Simulation summary

When $\mathrm{N_{i}}^{0}$ in C54-TiSi$_{2}$ (under -3% of biaxial strain in the (010) plane, 36-atom cell, Si-rich) is calculated with DFT-r2SCAN (remark: doubtful: it includes the strain energy of another functional's geometry), the formation energy E$_{f}$ is 1.34 eV.

We ran DFT-PBE on $\mathrm{Va_{Zn}}^{0}$ (site 5 of 6) in Zn$_{6}$SSe$_{3}$Te$_{2}$ (space group P3m1, trigonal) (36-atom cell, from the pure elements) and found that its formation energy E$_{f}$ is 2.85 eV.

When $\mathrm{Va_{Cl}}^{0}$ in La$_{2}$CCl (space group R-3m, rhombohedral) (28-atom cell, from the pure elements) is calculated with PET-OMat-S (machine-learned potential), the formation energy E$_{f}$ is 4.34 eV.

We ran DFT-PBEsol on $\mathrm{Va_{W}}^{0}$ (next to 8 W) in NbW$_{3}$ (space group P4/mmm, tetragonal) (32-atom cell, Nb-rich) and found that its formation energy E$_{f}$ is 4.87 eV.

When $\mathrm{Va_{Nb}}^{0}$ in HfNbN$_{2}$ (space group P-3m1, trigonal) (32-atom cell, from the pure elements) is calculated with DFT (LDA), the formation energy E$_{f}$ is 3.08 eV.

When $\mathrm{Al_{Ga}}^{0}$ in ordered Al$_{0.5}$Ga$_{0.5}$N (space group P3m1, trigonal) (36-atom cell, from the pure elements) is calculated with PBE+D3(BJ) (remark: doubtful: it includes the strain energy of another functional's geometry), the formation energy E$_{f}$ is -1.97 eV.

We ran vdW-DF-cx on $\mathrm{C_{i}}^{0}$ in CaIn (space group I4/mmm, tetragonal) (32-atom cell, In-rich) (remark: doubtful: it includes the strain energy of another functional's geometry) and found that its formation energy E$_{f}$ is 1.69 eV.

When a neutral Te vacancy (site 1 of 2) in Ge4SSeTe2 (space group Pm) (32-atom cell, from the pure elements) is calculated with DFT-PBE (remark: doubtful: it includes the strain energy of another functional's geometry), the formation energy E$_{f}$ is 1.86 eV.

When $\mathrm{Va_{B}}^{0}$ (site 3 of 4) in AlB$_{4}$P$_{5}$ (space group Cm, monoclinic) (30-atom cell, from the pure elements) is calculated with PW91 (remark: doubtful: it includes the strain energy of another functional's geometry), the formation energy E$_{f}$ is 3.16 eV.

When a neutral Mg-on-Au antisite in Mg6AuAg (space group P4/mmm) (32-atom cell, from the pure elements) is calculated with DFT-r2SCAN (remark: doubtful: it includes the strain energy of another functional's geometry), the formation energy E$_{f}$ is 1.86 eV.

We ran PBE+D3 on $\mathrm{Va_{Sb}}^{0}$ in rhombohedral Sb$_{2}$Te$_{3}$ (under +2% of biaxial strain in the (0001) plane, 35-atom cell, Te-rich) and found that its formation energy E$_{f}$ is 1.28 eV.

When $\mathrm{Va_{Al}}^{0}$ (site 1 of 4) in ordered Ga$_{0.2}$Al$_{0.8}$P$_{0.8}$As$_{0.2}$ (space group Cm, monoclinic) (30-atom cell, from the pure elements) is calculated with PBEsol+D3(BJ) (remark: doubtful: it includes the strain energy of another functional's geometry), the formation energy E$_{f}$ is 5.29 eV.

When $\mathrm{Va_{O}}^{0}$ (site 3 of 3) in GeSi$_{2}$O$_{6}$ (space group C2, monoclinic) (36-atom cell, from the pure elements) is calculated with DFT-PBE (remark: doubtful: it includes the strain energy of another functional's geometry), the formation energy E$_{f}$ is 3.88 eV.

When $\mathrm{Va_{O}}^{0}$ (site 2 of 2) in Al$_{2}$O$_{3}$ (space group Pbcn, orthorhombic) (40-atom cell, O-rich) is calculated with PBE+D3 (remark: doubtful: it includes the strain energy of another functional's geometry), the formation energy E$_{f}$ is 6.74 eV.

When $\mathrm{H_{i}}^{0}$ in Ge$_{3}$C (space group P3m1, trigonal) (36-atom cell, C-rich) is calculated with DFT-PBE, the formation energy E$_{f}$ is -0.13 eV.

When a neutral Co vacancy (site 1 of 2) in Zr6Co7Al16 (space group Fm-3m) (29-atom cell, from the pure elements) is calculated with DFT-PBEsol, the formation energy E$_{f}$ is 1.82 eV.

When $\mathrm{Mg_{Y}}^{0}$ (next to 12 Y) in MgY (space group P-6m2, hexagonal) (24-atom cell, Mg-rich) is calculated with DFT-PBEsol, the formation energy E$_{f}$ is -0.03 eV.

We ran DFT-PBEsol on $\mathrm{Va_{O}}^{0}$ (site 2 of 6) in ordered In$_{0.5}$Al$_{0.5}$GaO$_{3}$ (space group Cm, monoclinic) (30-atom cell, from the pure elements) and found that its formation energy E$_{f}$ is 2.96 eV.

When $\mathrm{Va_{Co}}^{0}$ in quaternary Heusler VFeCoAl (32-atom cell, from the pure elements) is calculated with DFT-PBEsol, the formation energy E$_{f}$ is 1.10 eV.

When a neutral Y vacancy (site 2 of 2) in Y2ScGaN4 (space group R3m) (32-atom cell, from the pure elements) is calculated with DFT-PBEsol, the formation energy E$_{f}$ is 8.36 eV.

When $\mathrm{Va_{Mg}}^{0}$ (site 1 of 2) in ordered Mg$_{0.5}$Cd$_{0.25}$Hg$_{0.25}$Te (space group Pm, monoclinic) (32-atom cell, from the pure elements) is calculated with PET-OMat-S (machine-learned potential), the formation energy E$_{f}$ is 3.22 eV.

When a neutral Si-on-Sn antisite (next to 1 Si and 3 Sn) in Sn2GeSi (space group R3m) (28-atom cell, from the pure elements) is calculated with DFT-r2SCAN (remark: doubtful: it includes the strain energy of another functional's geometry), the formation energy E$_{f}$ is 0.00 eV.

We ran PET-MAD-S 1.6+D3(BJ) (machine-learned potential) on $\mathrm{Va_{Se}}^{0}$ (site 3 of 3) in ordered GaSe$_{0.75}$S$_{0.25}$ (space group P3m1, trigonal) (32-atom cell, from the pure elements) and found that its formation energy E$_{f}$ is 3.28 eV.

When $\mathrm{Va_{O}}^{0}$ (site 1 of 3) in ordered Sn$_{0.75}$Ge$_{0.25}$O$_{2}$ (space group Cmmm, orthorhombic) (48-atom cell, from the pure elements) is calculated with PBE+D3(BJ) (remark: doubtful: it includes the strain energy of another functional's geometry), the formation energy E$_{f}$ is 3.64 eV.